First-principles data

Calculations on In₆Ir (P4/mmm, no. 123) (1 GPa) with DFT (r2SCAN) yield a V/N of 24 Å^3/atom.
With PET-MAD-S 1.6 (machine-learned potential), we obtain for Zn₂HgCd₃Te₆ (Cm, no. 8) (biaxial ε∥ = +2%, (100) plane) a V/N of 33 Å^3/atom.